Formula	Space group	Method	Absorption of a small sphere in water (400 to 700 nm) [μm²/μm³]	Absorption of a small sphere in water (700 to 1350 nm) [μm²/μm³]
CoNi6Al	P4/mmm	DFT (r2SCAN)	14	3.3
YRuB	P-6m2	DFT (r2SCAN)	12	5.1
SrAg6Zn6	Immm	DFT (r2SCAN)	18	2.3
BaAgO2	P4/mmm	DFT (r2SCAN)	25	16
Sr2CuAu4Ga3	P-4m2	DFT (r2SCAN)	24	4.7
Nb4SnGeB2	P-6m2	DFT (r2SCAN)	11	5.8
Co3Pd	P63/mmc	DFT (r2SCAN)	11	3.6
ZrNiSb	P-6m2	DFT (r2SCAN)	13	5.7
RuZn13	C2/m	DFT (r2SCAN)	9.0	4.0
Ca2PdCu4Ga3	P-4m2	DFT (r2SCAN)	29	2.9
Mn2NiRhN	P4/mmm	DFT (r2SCAN)	15	4.8
BaLa8Co4	I4/m	DFT (r2SCAN)	16	5.1
CaInSn2	P4/mmm	DFT (r2SCAN)	11	2.3
Mg3Co3Si8	F-43m	DFT (r2SCAN)	9.2	3.6
TiZn15	P-6m2	DFT (r2SCAN)	7.8	2.1
Mg3Pd2Hg3	P-62m	DFT (r2SCAN)	16	2.1
Ta7Nb	I4/mmm	DFT (r2SCAN)	19	3.7
SrCa4Mg2	Cmmm	DFT (r2SCAN)	65	4.3
CsPd2Bi	Pmmn	r²SCAN+rVV10	24	8.9
Sc4Ru2PdZn	R-3m	DFT (r2SCAN)	18	5.3
SrCu4Ga4	I4/m	DFT (r2SCAN)	11	3.0
Ba2Pd5Cu5	Pmmm	DFT (r2SCAN)	18	6.3
Nb2V3Mo	R-3m	DFT (r2SCAN)	9.2	2.6
Ni4Zn3Sn	I4/mmm	DFT (r2SCAN)	24	7.1